Calculated properties

According to PBE+D3, SnSiO4 in Cmmm, orthorhombic (+1% [100] uniaxial strain, lateral dimensions fixed) has an energy difference ΔE with respect to the unstrained lattice of 1.569 meV per atom and a uniaxial stress σ (positive in tension) of 4.722 GPa. According to SevenNet-l3i5+D3(BJ) (machine-learned potential), WIn6O12 in R-3, rhombohedral (-1% [1-100] uniaxial strain) has an energy difference ΔE with respect to the unstrained lattice of 0.546 meV per atom and a uniaxial stress σ (positive in tension) of -1.370 GPa. At the PET-OMat-S (machine-learned potential) level, Fe2CoMn in C2/m, monoclinic (+1.12% shear deformation between [100] and [010]) shows an energy difference ΔE with respect to the unstrained lattice of 0.240 meV per atom and a tangential stress of 0.609 GPa. According to DFT-PBEsol, 2H-SiC in P63mc (+2% biaxial strain in the (11-20) plane, other dimensions held) has an energy difference ΔE with respect to the unstrained lattice of 13.47 meV per atom and a mean biaxial stress (tension positive) of 10.79 GPa. At the DFT-PBEsol level, Nb2LiNaO6 in R3, rhombohedral (-2% (11-20) biaxial strain) shows an energy difference ΔE with respect to the unstrained lattice of 7.062 meV per atom and a mean biaxial stress (tension positive) of -4.951 GPa. At the DFT-PBEsol level, GeS in R3m, rhombohedral (-1% [0001] uniaxial strain) shows an energy difference ΔE with respect to the unstrained lattice of 0.340 meV per atom and a uniaxial stress σ (positive in tension) of -0.461 GPa. According to DFT-PBE, SnSi3 in P-4m2, tetragonal (+2% biaxial strain parallel to (110), zero out-of-plane strain) has an energy difference ΔE with respect to the unstrained lattice of 9.059 meV per atom and a mean biaxial stress (tension positive) of 3.000 GPa. At the PET-OMat-S (machine-learned potential) level, Bi2MnCa in I-4m2, tetragonal (+1.5% [100] uniaxial strain) shows an energy difference ΔE with respect to the unstrained lattice of 0.927 meV per atom and a uniaxial stress σ (positive in tension) of 0.764 GPa. According to MACE-MPA-0 (machine-learned potential), Nb3TaN4 in C2, monoclinic (+1.5% shear deformation between [100] and [001]) has an energy difference ΔE with respect to the unstrained lattice of 1.518 meV per atom and a tangential stress of 2.967 GPa. At the DFT-PBE level, AlInP2 in P-4m2, tetragonal (+1% [001] uniaxial strain) shows an energy difference ΔE with respect to the unstrained lattice of 0.501 meV per atom and a uniaxial stress σ (positive in tension) of 0.677 GPa. According to GFN1-xTB (tight binding), GeBi4Te7 in P-3m1, trigonal (-1.5% [1-100] uniaxial strain) has an energy difference ΔE with respect to the unstrained lattice of 0.680 meV per atom and a uniaxial stress σ (positive in tension) of -0.519 GPa. At the GFN1-xTB (tight binding) level, SnSiGe2 in R-3m, rhombohedral (+0.75% (0001) biaxial strain) shows an energy difference ΔE with respect to the unstrained lattice of 0.854 meV per atom and a mean biaxial stress (tension positive) of 0.748 GPa. At the DFT-PBEsol level, MoWN2 in Pmm2, orthorhombic (+1.5% (010) biaxial strain) (remark: doubtful: it includes the strain energy of another functional's geometry) shows an energy difference ΔE with respect to the unstrained lattice of 21.26 meV per atom. At the DFT (r2SCAN) level, a two-dimensional structure of In6Se5S (uniaxially strained by +2% along a shortest lattice vector) shows an energy difference ΔE with respect to the unstrained lattice of 2.253 meV per atom and a uniaxial membrane stress (negative in compression) of 1.021 N/m. According to WC, LiAg in P3m1 (+2% uniaxial strain along [11-20]) (remark: doubtful) has an energy difference ΔE with respect to the unstrained lattice of 0.068 meV per atom. According to PET-OMat-S (machine-learned potential), Nb2TiN3 in I4/mmm, tetragonal (-2% [110] uniaxial strain) has an energy difference ΔE with respect to the unstrained lattice of 7.708 meV per atom and a uniaxial stress σ (positive in tension) of -12.13 GPa. According to r2SCAN+D3(BJ), Ga3In2N2As3 in Imm2, orthorhombic (-1% [100] uniaxial strain) has an energy difference ΔE with respect to the unstrained lattice of 0.832 meV per atom and a uniaxial stress σ (positive in tension) of -1.296 GPa. According to PET-OMat-S (machine-learned potential), FeNi3 in R-3m, rhombohedral (-2.4% [0001] uniaxial strain) has an energy difference ΔE with respect to the unstrained lattice of 6.664 meV per atom and a uniaxial stress σ (positive in tension) of -8.165 GPa. At the MACE-MPA-0 (machine-learned potential) level, Cu2FeSnSe4 in I-42m (-0.5% uniaxial strain along [110]) shows an energy difference ΔE with respect to the unstrained lattice of 0.094 meV per atom and a uniaxial stress σ (positive in tension) of -0.258 GPa. At the DFT-PBEsol level, HfSiO4 in F-43m (-2.4% biaxial strain in the (001) plane, other dimensions held) shows an energy difference ΔE with respect to the unstrained lattice of 19.87 meV per atom and a mean biaxial stress (tension positive) of -6.032 GPa. At the DFT (LDA) level, MgS in P6_3mc, hexagonal (-1% (0001) biaxial strain) shows an energy difference ΔE with respect to the unstrained lattice of 1.358 meV per atom and a mean biaxial stress (tension positive) of -0.975 GPa. According to PET-OMat-S (machine-learned potential), Ga7As6Sb in I-4m2, tetragonal (+0.8% (001) biaxial strain) has an energy difference ΔE with respect to the unstrained lattice of 0.916 meV per atom and a mean biaxial stress (tension positive) of 0.735 GPa. At the MACE-MPA-0+D3(BJ) (machine-learned potential) level, hexagonal Li3P (-0.5% (11-20) biaxial strain) shows an energy difference ΔE with respect to the unstrained lattice of 0.240 meV per atom and a mean biaxial stress (tension positive) of -0.588 GPa. At the MACE-MPA-0 (machine-learned potential) level, SnTiPb2O6 in Pmm2, orthorhombic (+3.38% shear deformation between [100] and [001]) shows an energy difference ΔE with respect to the unstrained lattice of -0.511 meV per atom and a tangential stress of 0.981 GPa. At the MACE-MPA-0 (machine-learned potential) level, ZnSiN2 in R3m, rhombohedral (+0.5% (0001) biaxial strain) shows an energy difference ΔE with respect to the unstrained lattice of 0.617 meV per atom and a mean biaxial stress (tension positive) of 1.812 GPa. According to Stillinger-Weber (force field), Zn2CdS2Se in I-4m2, tetragonal (+2% [100] uniaxial strain, lateral dimensions fixed) has an energy difference ΔE with respect to the unstrained lattice of 3.492 meV per atom and a uniaxial stress σ (positive in tension) of 2.477 GPa. According to PET-OMat-S (machine-learned potential), Mo2WHf2C5 in R-3m, rhombohedral (-3% (0001) biaxial strain) has an energy difference ΔE with respect to the unstrained lattice of 32.64 meV per atom and a mean biaxial stress (tension positive) of -16.06 GPa. According to DFT-PBE, AlGaIn2O6 in P-6m2, hexagonal (-1.6% [0001] uniaxial strain) has an energy difference ΔE with respect to the unstrained lattice of 1.952 meV per atom and a uniaxial stress σ (positive in tension) of -3.179 GPa. At the PET-OMAD-S (machine-learned potential) level, SnZnTi6 in P-6m2, hexagonal (+1% biaxial strain parallel to (11-20), zero out-of-plane strain) shows an energy difference ΔE with respect to the unstrained lattice of 2.709 meV per atom and a mean biaxial stress (tension positive) of 2.539 GPa. At the DFT (LDA) level, a two-dimensional structure of ScTeCl (uniaxially strained in-plane by +3.6%, normal to a shortest lattice vector) shows an energy difference ΔE with respect to the unstrained lattice of 0.851 meV per atom and a uniaxial membrane stress (negative in compression) of 0.197 N/m. According to DFT-PBE, InAs (-3% (001) biaxial strain) (remark: doubtful: it includes the strain energy of another functional's geometry) has an energy difference ΔE with respect to the unstrained lattice of 25.20 meV per atom. According to PET-OMat-S (machine-learned potential), C40 VSi2 (-4.5% [11-20] uniaxial strain) has an energy difference ΔE with respect to the unstrained lattice of 29.01 meV per atom and a uniaxial stress σ (positive in tension) of -16.94 GPa.